| Formula | System | Functional | Remark | net magnetic moment of the defect with charge 0 [μB] |
|---|---|---|---|---|
| ferroelectric orthorhombic hafnium oxide | defect pair of a Hf monovacancy and Si on the Hf site | HSE06 | the host may rearrange around Si_Hf–v_Hf(0) | 0 |